Calculated properties

r²SCAN+rVV10 run on (001)-oriented SrRuO3/P4mm-PbTiO3/SrRuO3 heterostructure with RuO2-terminated electrodes under short-circuit boundary conditions, film of 17 cation layers ending in PbO, SrRuO3 (cubic perovskite) electrodes matched to the film's in-plane lattice, ideal abrupt monodomain model, La substituted for every terminal cation at the top interface, polarized toward the bottom interface, layers indexed from the top interface (remark: not checked against measurements) finished: N(E_F) in cation plane 13 = 9.5e-05 per eV per cation, N(E_F) in cation plane 14 = 0.0067 per eV per cation, N(E_F) in cation plane 15 = 0.0032 per eV per cation, N(E_F) in cation plane 16 = 0.044 per eV per cation, N(E_F) in cation plane 17 = 0.12 per eV per cation